Simulation summary

cubic Laves phase YAl2 by WC -> softest optical mode frequency at q = 0 (negative if unstable) 158.7 cm-1
HfZrN2 (space group P4/mmm) by PET-OMat-S (machine-learned potential) -> softest optical mode frequency at q = 0 (negative if unstable) 169.8 cm-1